Task: estimate the HSE06+SOC result for indium arsenide/Al$_{0.5625}$Ga$_{0.4375}$Sb grown on InAs$_{0.8125}$Sb$_{0.1875}$(001).
Answer: CBM of the second layer relative to the first layer 1.328 eV, VBM of the first layer relative to the second layer -0.290 eV, theoretical band gap of the first layer 0.169 eV and theoretical band gap of the second layer 1.207 eV

Task: estimate the r²SCAN+rVV10 with HSE06 band edges result for molybdenum disilicide (001) [I4/mmm] on top of CZTSe(100) [I$\bar{4}$] (remark: this method failed a lab check: a barrier's change between two metals on one substrate).
Answer: n-type barrier height 0.15 eV and p-type barrier height 0.61 eV

Task: estimate the r²SCAN with HSE06 band edges result for aluminum antimonide (110) covered by LaRu$_2$ (remark: this method failed its lab check).
Answer: n-type barrier height 0.81 eV and p-type barrier height 0.76 eV

Task: estimate the r²SCAN+rVV10 result for Pt(111) on Sr-ended SrVO3(001) (cubic perovskite structure).
Answer: film–substrate separation 2.96 angstrom

Q: What does r²SCAN with HSE06 band edges give for PtTa on amorphous SiO2 (remark: a learned potential made the glass; doubtful)?
A: The p-type barrier height is 4.941 eV.

Q: What does a dielectric-dependent hybrid+SOC give for lead hafnate/La$_{0.5}$Y$_{0.5}$InO$_3$ grown on La$_{0.5}$Y$_{0.5}$InO$_3$(001) (remark: this method failed a lab check: barrier for electrons)?
A: The CBM of the second layer relative to the first layer is 0.605 eV.

Task: estimate the r²SCAN with HSE06 band edges result for Ga$_2$AsP(110) covered by NbPd$_3$ (remark: this method failed its lab check).
Answer: n-type barrier height 1.00 eV and p-type barrier height 0.81 eV

Task: estimate the r2SCAN result for a-SiO$_2$/largely crystalline HfO$_2$ with a layer of (U,Be)O$_x$, U:Be = 75:25 (remark: a learned potential made the glass).
Answer: threshold-voltage change (ΔV$_{TH}$) -0.044 V, extra thickness 3.393 angstrom and relative energy per cation (crystalline oxide = 0) 0.436 eV

Task: estimate the r2SCAN result for TiAl3 on β-Ga2O3(-201).
Answer: interfacial energy σ -2.59 J m⁻²

Task: estimate the r²SCAN+rVV10 with HSE06 band edges result for the yttrium oxide (110) [Ia$\bar{3}$]/copper(I) chloride (110) [F$\bar{4}$3m] interface.
Answer: VBM of the film relative to the substrate -2.42 eV and CBM of the film relative to the substrate 0.89 eV

Q: What does r²SCAN with HSE06 band edges give for silicon(001) covered by Ru$_2$Si, with segregated Te (remark: this method failed its lab check)?
A: The n-type barrier height is 0.29 eV and the p-type barrier height is 0.83 eV.

Task: estimate the r²SCAN+rVV10 result for an Ag$_2$BaGeS$_4$(001) [I$\bar{4}$2m]/silica(001) [I$\bar{4}$2d] stack.
Answer: closest atomic contact across the interface 2.16 angstrom and interface dipole -2.42 eV

Task: estimate the r²SCAN+rVV10 result for a copper dialuminide (101) [I4/mcm]/magnesium oxide (100) [Fm$\bar{3}$m] stack.
Answer: closest atomic contact across the interface 1.91 angstrom and interface dipole 2.39 eV

Q: What does r²SCAN+rVV10 with HSE06 band edges give for Imma Zn2SnO4(010) [spinel (110)] on R3m GeTe(11-20)?
A: The VBM of the film relative to the substrate is -2.80 eV and the CBM of the film relative to the substrate is -0.69 eV.

Q: What does r²SCAN+rVV10 give for P-6c2 BaTiSi3O9(0001) on Fd-3m C(111)?
A: The closest atomic contact across the interface is 1.38 angstrom.

Q: What does r²SCAN+rVV10 give for I-42d AgAlTe2(110) on P21/m In6S7(001)?
A: The work of separation is 0.36 J m⁻², the closest atomic contact across the interface is 2.27 angstrom and the interface dipole is 0.04 eV.

Task: estimate the r²SCAN+rVV10 result for a lanthanum hafnate (110) [Fd$\bar{3}$m]/copper gallium diselenide (110) [I$\bar{4}$2d] stack.
Answer: work of separation 0.73 J m⁻², closest atomic contact across the interface 1.85 angstrom and interface dipole -1.46 eV

Task: estimate the r²SCAN+rVV10 result for Mg(0001) on BN(110) (zinc blende structure).
Answer: film–substrate separation 1.87 angstrom

Task: estimate the r²SCAN+rVV10 result for a tantalum hemicarbide (01$\bar{1}$1) [P$\bar{3}$m1]/yttrium diboride (11$\bar{2}$0) [P6/mmm] stack.
Answer: work of separation 3.52 J m⁻², closest atomic contact across the interface 2.23 angstrom and Φ(film) − Φ(substrate) 1.51 eV

Q: What does r²SCAN with HSE06 band edges give for Hf3Rh5 on GaSb(110) (remark: this method failed its lab check)?
A: The n-type barrier height is 0.32 eV and the p-type barrier height is 0.22 eV.

Q: What does HSE06+SOC give for Al$_{0.125}$Ga$_{0.875}$P/Al$_{0.625}$Ga$_{0.375}$P grown on Al$_{0.3125}$Ga$_{0.6875}$P(001)?
A: The CBM of the second layer relative to the first layer is -0.305 eV, the VBM of the first layer relative to the second layer is 0.299 eV, the theoretical band gap of the first layer is 2.228 eV and the theoretical band gap of the second layer is 2.222 eV.

Q: What does r²SCAN+rVV10 give for R-3m LiPb(01-12) on F-43m ScNiSb(110)?
A: The closest atomic contact across the interface is 2.70 angstrom and the interface dipole is -0.11 eV.

Task: estimate the r²SCAN with HSE06 band edges result for V3Si on InGaAs2(001) (remark: this method failed a lab check: a barrier's change between two contacts on one III–V crystal; this method failed a lab check: a barrier's change between two nitrides or other such compounds on Si or Ge).
Answer: n-type barrier height -0.01 eV and p-type barrier height 0.53 eV

Task: estimate the r²SCAN+rVV10 result for a calcium(110) [Fm$\bar{3}$m]/ScAl$_3$N$_4$(010) [Cm] [wurtzite (11-20)] stack.
Answer: closest atomic contact across the interface 2.19 angstrom and interface dipole -0.13 eV

Q: What does r²SCAN+rVV10 give for a titanium dioxide (100) [P4$_2$/mnm]/tungsten carbide (10$\bar{1}$0) [P$\bar{6}$m2] stack (remark: it rests on a soft mode; an idealized interface; this method failed its lab check)?
A: The ion-relaxed inverse interfacial capacitance C$_i$⁻¹ is 0.4 m²/F and the interface contribution to EOT (relaxed ions) is 0.1 angstrom.

Task: estimate the r²SCAN+rVV10 with HSE06 band edges result for tin(100) bonded to calcium zirconate (001).
Answer: n-type barrier height 1.62 eV

Task: estimate the HSE06+SOC result for InP/In0.25Al0.75As on InP(001).
Answer: CBM of the second layer relative to the first layer 0.509 eV, VBM of the first layer relative to the second layer -0.140 eV, theoretical band gap of the first layer 1.384 eV and theoretical band gap of the second layer 1.753 eV

Q: What does r2SCAN give for Ga$_2$AsSb(110) covered by indium?
A: The interfacial energy σ is 0.31 J m⁻².

Q: What does r²SCAN+rVV10 give for R-3m SrSn2As2(0001) on P63/mmc Zr(0001)?
A: The work of separation is 1.51 J m⁻², the closest atomic contact across the interface is 2.74 angstrom and the Φ(film) − Φ(substrate) is -0.55 eV.

Task: estimate the r²SCAN+rVV10 with HSE06 band edges result for a Mo$_{0.75}$W$_{0.25}$Se$_2$/molybdenum ditelluride van der Waals heterostructure (remark: this method failed a lab check: barrier for holes).
Answer: VBM of the bottom layer relative to the top layer 0.437 eV

Task: estimate the HSE06+SOC result for InAs$_{0.4375}$P$_{0.5625}$/indium arsenide grown on InAs(001).
Answer: CBM of the second layer relative to the first layer -0.254 eV, VBM of the first layer relative to the second layer -0.133 eV, theoretical band gap of the first layer 0.687 eV and theoretical band gap of the second layer 0.300 eV

Task: estimate the r²SCAN+rVV10 result for an AlGaN$_2$(010) [Pmc2$_1$] [wurtzite (10-10)]/magnesium tungstate (010) [P2/c] stack.
Answer: work of separation 1.57 J m⁻², closest atomic contact across the interface 2.02 angstrom and interface dipole 1.13 eV